{"compound": "Zr2Si", "space_group": "I4/mcm, no. 140", "system": "Si-rich by 0.2 at.%", "method": "PBEsol + transition-state theory with r²SCAN vibrations", "remark": "the same calculation in r2SCAN missed its lab check on diffusion in compounds; a lower path may exist", "diffusion activation energy Q of Zr in the c direction at 300 °C (net atomic transport, not tracer) [eV]": 4.00, "log₁₀ of the c-axis Zr diffusivity for net mass transport (not the tracer diffusivity) in cm²/s at 100 °C": -58.0, "log₁₀ of the c-axis Zr diffusivity for net mass transport (not the tracer diffusivity) in cm²/s at 300 °C": -39.2, "log₁₀ of the c-axis Zr diffusivity for net mass transport (not the tracer diffusivity) in cm²/s at 400 °C": -33.9}
{"compound": "ZrSi2", "space_group": "Cmcm, no. 63", "system": "Zr-rich by 0.2 at.%", "method": "r²SCAN + transition-state theory with r²SCAN vibrations", "remark": "this method missed its lab check on diffusion in compounds; a lower path may exist", "Arrhenius activation energy of the b-axis net-transport diffusion coefficient (not the tracer one) of Zr at 300 °C [eV]": 2.50, "log₁₀ of the b-axis Zr diffusivity for net mass transport (not the tracer diffusivity) in cm²/s at 100 °C": -42.1, "log₁₀ of the b-axis Zr diffusivity for net mass transport (not the tracer diffusivity) in cm²/s at 300 °C": -30.3, "log₁₀ of the b-axis Zr diffusivity for net mass transport (not the tracer diffusivity) in cm²/s at 400 °C": -27.0, "frequency factor D_0 of the zirconium net-transport diffusivity (not the tracer value), b-axis direction [cm²/s]": 5e-09, "activation volume ΔV* of the net-transport diffusion coefficient of Zr along b (not the tracer coefficient) [atomic volumes]": -1.67}
{"compound": "Zr4Al3", "space_group": "P6/mmm, no. 191", "system": "stoichiometric compound", "method": "RPBE + transition-state theory with r²SCAN vibrations", "remark": "the same calculation in r2SCAN missed its lab check on diffusion in compounds; leaves out a mechanism that could be faster; a lower path may exist", "activation energy for net-transport (non-tracer) diffusion of Zr in the basal plane at 300 °C [eV]": 4.41, "log10 D of Zr (D in cm²/s, net transport, not tracer) at 100 °C, perpendicular to the c axis": -59.8, "log10 D of Zr (D in cm²/s, net transport, not tracer) at 300 °C, perpendicular to the c axis": -39.0, "log10 D of Zr (D in cm²/s, net transport, not tracer) at 400 °C, perpendicular to the c axis": -33.2}
{"compound": "ZrAl", "space_group": "Cmcm, no. 63", "system": "Al-rich by 0.2 at.%", "method": "PBEsol + transition-state theory with r²SCAN vibrations", "remark": "the same calculation in r2SCAN missed its lab check on diffusion in compounds; a lower path may exist", "E_a of the net-transport (non-tracer) diffusivity of Zr along a at 300 °C [eV]": 3.78, "base-10 logarithm of the net-transport diffusion coefficient of zirconium along [100], as distinct from its tracer value, in cm²/s at 100 °C": -53.6, "base-10 logarithm of the net-transport diffusion coefficient of zirconium along [100], as distinct from its tracer value, in cm²/s at 300 °C": -35.9, "base-10 logarithm of the net-transport diffusion coefficient of zirconium along [100], as distinct from its tracer value, in cm²/s at 400 °C": -30.9}
{"compound": "ZrSi", "space_group": "Cmcm, no. 63", "system": "Zr-rich by 0.2 at.%", "method": "r²SCAN + transition-state theory with r²SCAN vibrations", "remark": "this method missed its lab check on diffusion in compounds; a lower path may exist", "Arrhenius activation energy of the b-axis net-transport diffusion coefficient (not the tracer one) of Zr at 300 °C [eV]": 4.47, "log₁₀ of the b-axis Zr diffusivity for net mass transport (not the tracer diffusivity) in cm²/s at 100 °C": -63.0, "log₁₀ of the b-axis Zr diffusivity for net mass transport (not the tracer diffusivity) in cm²/s at 300 °C": -41.9, "log₁₀ of the b-axis Zr diffusivity for net mass transport (not the tracer diffusivity) in cm²/s at 400 °C": -36.0, "frequency factor D_0 of the zirconium net-transport diffusivity (not the tracer value), b-axis direction [cm²/s]": 0.003, "activation volume ΔV* of the net-transport diffusion coefficient of Zr along b (not the tracer coefficient) [atomic volumes]": 0.78}
{"compound": "Al3Zr", "space_group": "I4/mmm", "system": "0.2 at.% excess Al, D023 structure", "method": "RPBE + transition-state theory with r²SCAN vibrations", "remark": "the same calculation in r2SCAN missed its lab check on diffusion in compounds; a lower path may exist", "activation energy for net-transport (non-tracer) diffusion of Zr in the basal plane at 300 °C [eV]": 3.27, "log10 D of Zr (D in cm²/s, net transport, not tracer) at 100 °C, perpendicular to the c axis": -46.4, "log10 D of Zr (D in cm²/s, net transport, not tracer) at 300 °C, perpendicular to the c axis": -31.3, "log10 D of Zr (D in cm²/s, net transport, not tracer) at 400 °C, perpendicular to the c axis": -27.0}